Computed values

Within DFT (PBEsol), trigonal VGaCGe (space group P3m1, no. 156) is found to have an electronic DOS in a window of about ±0.2 eV centered on the Fermi energy of 0.605 states/eV per atom, a spin polarisation near the Fermi level of 7.91 % and a maximum site-projected spin moment of 1.138 Bohr magnetons.
Within vdW-DF-cx, rhombohedral AlNi2PtCu4 (space group R-3m, no. 166) (at 12 GPa) is found to have an electronic DOS in a window of about ±0.2 eV centered on the Fermi energy of 0.481 states/eV per atom.
trigonal CrTi2CN2 (space group P-3m1, no. 164) was studied in MS2, where its electronic DOS in a window of about ±0.2 eV centered on the Fermi energy equals 0.248 states/eV per atom, its spin polarisation near the Fermi level equals -12.67 % and its maximum site-projected spin moment equals 2.444 Bohr magnetons.
Within DFT-LDA, trigonal MoWN2 (space group P-3m1, no. 164) (+2.4% biaxial strain in the (10-10) plane) is found to have an electronic DOS in a window of about ±0.2 eV centered on the Fermi energy of 0.504 states/eV per atom and a ⟨v_F⟩ of 6.671 10⁵ m/s.
Within DFT (PBEsol), orthorhombic Nb2ZrHfN4 (space group Pmm2, no. 25) (-2% biaxial strain in the (001) plane) is found to have an electronic DOS in a window of about ±0.2 eV centered on the Fermi energy of 0.417 states/eV per atom, a strain-induced change in total energy of 18.05 meV/atom and a mean biaxial stress (tension positive) of -13.45 GPa.
Within RPBE, Pt2Si3 (space group P63/mmc) (+1.6% biaxial strain in the (0001) plane) is found to have an electronic DOS in a window of about ±0.2 eV centered on the Fermi energy of 0.319 states/eV per atom, a strain-induced change in total energy of 7.756 meV/atom and a mean biaxial stress (tension positive) of 4.628 GPa.
monoclinic NbTaHfSi6 (space group P2, no. 3) was studied in PBE+rVV10L, where its electronic DOS in a window of about ±0.2 eV centered on the Fermi energy equals 0.219 states/eV per atom.
Within WC, monoclinic Nb2Ta2Si3Ge (space group Pm, no. 6) is found to have an electronic DOS in a window of about ±0.2 eV centered on the Fermi energy of 0.403 states/eV per atom.
Within DFT (PBEsol), Ti4AlGeC2 (space group P-6m2) (-1.2% biaxial strain in the (0001) plane) is found to have an electronic DOS in a window of about ±0.2 eV centered on the Fermi energy of 0.407 states/eV per atom.
Within DFT-LDA, rhombohedral GeBiGaS4 (space group R3m, no. 160) (on the lattice of GeBiSbS4) (remark: doubtful) is found to have an electronic DOS in a window of about ±0.2 eV centered on the Fermi energy of 0.089 states/eV per atom.
Within DFT (PBE), monoclinic Ti3HfN4 (space group C2/m, no. 12) (+3% biaxial strain in the (001) plane) is found to have an electronic DOS in a window of about ±0.2 eV centered on the Fermi energy of 0.471 states/eV per atom, a strain-induced change in total energy of 28.81 meV/atom and a mean biaxial stress (tension positive) of 14.44 GPa.
CdInGe (space group F-43m) was studied in revPBE, where its electronic DOS in a window of about ±0.2 eV centered on the Fermi energy equals 0.566 states/eV per atom and its ⟨v_F⟩ equals 8.510 10⁵ m/s.
Experimentally, Al (Fm-3m) has a Young's modulus of 68.9 GPa (wire). Experimentally, Al (fcc, Fm-3m) has a shear modulus of 26 GPa. Within DFT (r2SCAN), hexagonal close-packed aluminium is found to have an electronic DOS in a window of about ±0.2 eV centered on the Fermi energy of 0.381 states/eV per atom, a ⟨v_F⟩ of 15.28 10⁵ m/s, an isotropic shear modulus μ (Hill approximation) of 30.47 GPa, an E_VRH of 82.05 GPa, a c11 of 143.3 GPa and a c12 of 66.92 GPa.
Within DFT (PBE), tetragonal AlGaTi2 (space group P4/mmm, no. 123) (+0.75% biaxial strain in the (001) plane) is found to have an electronic DOS in a window of about ±0.2 eV centered on the Fermi energy of 0.825 states/eV per atom, a strain-induced change in total energy of 0.803 meV/atom and a mean biaxial stress (tension positive) of 1.331 GPa.
Within DFT (PBEsol), cubic Au2Na (space group Fd-3m, no. 227) (at 2.5 GPa) is found to have an electronic DOS in a window of about ±0.2 eV centered on the Fermi energy of 0.225 states/eV per atom.
osbornite (titanium mononitride) (+1.5% uniaxial strain along [111]) was studied in DFT (PBEsol), where its electronic DOS in a window of about ±0.2 eV centered on the Fermi energy equals 0.408 states/eV per atom, its ⟨v_F⟩ equals 7.215 10⁵ m/s, its strain-induced change in total energy equals 2.724 meV/atom and its axial stress under uniaxial loading (tensile positive) equals 6.488 GPa.